{"formula": "the third transition state in the aqueous cleavage of the Zr-N bond of ZrF3-NHZr(OH)3 (a cluster model of the oxidised surface of a nitride of Zr) by H2O2 (keeping its O-O bond)", "case": "3 further explicit waters, etchant at 1 mol/L, a path on which the metal first binds the new group; at this point: Zr-N breaks and H transfer", "xc": "B3LYP-D4/C-PCM", "interatomic distance r(Zr-N) for the bond to the departing group [Å]": 3.371, "imaginary frequency (absolute value) [cm-1]": 86}